Computed values

An O atom (neighbours Ga at 1.86 Å (which has 4 O), Zn at 1.94 Å (4 O), In at 2.21 Å (6 O)) in a-InGaZnO$_4$ at a low density of 5.24 g/cm³ (undefected host, quenched structure no. 5) was studied in LAK ΔSCF on r²SCAN geometries (remark: not checked against measurements; a learned potential made the glass), where its O 1s BE shift vs. mean O BE of the defect-free film equals -0.06 eV.